First-principles data

compound  space group  system  method  remark  result
MgZn7Se8  F-43m  Sb on Se's site, an ordered alloy, on the 16e site with 4 Zn neighbours at a mean 2.47 Å  HSE06  not checked against measurements  zero phonon line (electron capture at charge 0) 1.39 eV; relaxation energy (electron capture at charge 0) 0.45 eV; mean phonon energy (electron capture at charge 0) 23 meV; lower bound on the Huang Rhys factor (electron capture at charge 0) 19.4; classical barrier to nonradiative capture (electron capture at charge 0) 0.50 eV; emission peak if radiative (electron capture at charge 0) 0.94 eV
Pd2Al3  P-3m1  D5₁₃, shear plane (0001), shear direction [-12-10], other five stress components held at zero  r2SCAN  the indices depend on the axes' setting, which may be turned 180° about c from the usual one  distance between the Al-Al neighbours that the load stretches most (at 17.5% shear strain) 3.350 Å; distance between the Al-Al neighbours that the load stretches most (at 18.4% shear strain) 3.416 Å; distance between the Al-Al neighbours that the load stretches most (at 18.8% shear strain) 3.453 Å; distance between the Al-Al neighbours that the load stretches most (at 19.2% shear strain) 3.511 Å; distance between the Al-Al neighbours that the load stretches most (at 21% shear strain) 4.044 Å
AuAl2  Fm-3m  Ca migration by the vacancy mechanism, on Al's site, paired with a vacancy of Al  optB86b-vdW on r2SCAN geometries  not checked against measurements; activation energies built on it missed their lab check  migration barrier (in all three dimensions) 1.14 eV; top of the highest hop in which the guest moves (above the lowest guest-vacancy pair) 1.14 eV
β-Si3N4(10-10), initially bare, with 2 N replaced by 3 O at 6.0 per nm²  -  recoil ejection of SiO3 from the surface, kick along the outward normal to the group SiO3 as a whole with ligands that it shared with its neighbours, which has 1 Si-O and 3 O-Si bonds to the surface and whose Si lies 2.42 Å below the highest atom, 1.32 nm² cell at 0 K, one trajectory after a recoil of 29.67 eV, the departing fragment being the kicked atoms with any ligands that hung on them, less any that have broken away  r2SCAN molecular dynamics  -  kinetic energy of the departing fragment along the normal (at 78.81 fs) 0.59 eV; kinetic energy of the departing fragment along the normal (at 117.92 fs) 1.05 eV; kinetic energy of the departing fragment along the normal (at 119.51 fs) 1.09 eV; kinetic energy of the departing fragment along the normal (at 127.41 fs) 1.12 eV; kinetic energy of the departing fragment along the normal (at 164.07 fs) 0.39 eV
interfacial Co at coincident Mo(110)/w-AlN(000-1) (N-terminated)  -  area per solute 0.84 nm², supercell with 6:5 surface cells, rotation angle 19.5°, in-plane strains in AlN of 1.4% and -0.6%  r2SCAN  this method missed its lab check; an idealized interface, with no sites tried inside the AlN  Rice-Wang change in the work of separation per solute atom (negative if embrittling) (solute on the Mo fracture surface) 0.08 eV; change in the work of separation per area (solute on the Mo fracture surface) 0.02 J/m²
a-TiSi2O6  -  one HCl molecule, energetically preferred site in one glass model, centered 2.46 Å from the nearest atom of the unperturbed network, closest approach H–O at 1.63 Å  PBE0-D3(BJ) on r2SCAN+rVV10 geometries  not checked against measurements; a learned potential made the glass; for the intact gas, which may also react with the glass  solution energy (from the free gas, negative if bound) -0.22 eV
monoclinic HfO2  P21/c  Ba on Hf's site next to Sn on Hf's site, charge -2, atom: Sn with 6 O at 1.95 to 2.17 Å, part of the defect  r2SCAN  -  Bader charge of Sn (ground state) 2.54 e
bare Ge(100) slab with p(2×2) dimer buckling  -  C atom (bonded to 3 H and N; one of 2 alike) of intact adsorbed HNMe2, areal coverage of 0.78 per square nanometer  PBEsol ΔSCF on r2SCAN+rVV10 geometries  -  core-level C 1s binding energy (from the vacuum level of the adsorbate-free surface, calibrated to one measured line) 291.00 eV